DFT results

Task: estimate the LDA result for a Sb dopant on a W site in D019 WIr$_3$ (Sb doping level: 16.7%).
Answer: mean density of states in a window of roughly ±0.4 eV centred on E$_F$ 0.553 states/eV per atom

Q: What does rVV10 give for a N dopant on a Se site (site 5 of 7) in W$_3$ReSSe$_7$ (Pm) (N doping level: 14.3%)?
A: The mean density of states in a window of roughly ±0.4 eV centred on E$_F$ is 0.173 states/eV per atom, the total spin moment m$_s$ of the cell is 0.000 μ_B and the largest atomic spin magnetic moment is 0.000 μ_B.

Task: estimate the HSE06 result for V2MoIr (Fm-3m).
Answer: mean density of states in a window of roughly ±0.4 eV centred on E$_F$ 0.830 states/eV per atom

Q: What does LDA give for NiAu$_6$Cu$_5$ (Immm)?
A: The mean density of states in a window of roughly ±0.4 eV centred on E$_F$ is 0.407 states/eV per atom.

Task: estimate the r2SCAN result for a Sn dopant on a Si site (next to 2 Fe and 7 Zr) in Zr$_3$Fe$_2$Si$_3$ (Cmcm) (1-in-18 replacement).
Answer: mean density of states in a window of roughly ±0.4 eV centred on E$_F$ 0.754 states/eV per atom

Q: What does LDA give for Hf$_2$Zr$_2$S$_7$Te (Pm)?
A: The mean density of states in a window of roughly ±0.4 eV centred on E$_F$ is 0.156 states/eV per atom.

Q: What does r2SCAN give for a Re dopant on a Mo site (site 1 of 2) in δ-molybdenum mononitride (P6$_3$mc) (1-in-16 replacement)?
A: The mean density of states in a window of roughly ±0.4 eV centred on E$_F$ is 0.350 states/eV per atom.

Task: estimate the PBEsol result for an Au dopant on a Cu site in NiCuAl$_2$ (Fm$\bar{3}$m) (1-in-8 replacement).
Answer: mean density of states in a window of roughly ±0.4 eV centred on E$_F$ 0.239 states/eV per atom

Q: What does r2SCAN+SOC give for Au substituting for Pd (site 2 of 5) in CaPd12Sn3 (P4/mmm) (4.17% Au)?
A: The mean density of states in a window of roughly ±0.4 eV centred on E$_F$ is 0.409 states/eV per atom.

Q: What does LDA give for YScPt2Ag2 (Pm)?
A: The mean density of states in a window of roughly ±0.4 eV centred on E$_F$ is 0.504 states/eV per atom.

Task: estimate the PBEsol result for a Ni dopant on an Au site in CuAuO$_2$ (I4$_1$22) (1-in-8 replacement).
Answer: mean density of states in a window of roughly ±0.4 eV centred on E$_F$ 0.487 states/eV per atom

Task: estimate the r2SCAN+D3(BJ)-ATM result for LaAu$_3$In$_4$ (P4/mmm).
Answer: mean density of states in a window of roughly ±0.4 eV centred on E$_F$ 0.410 states/eV per atom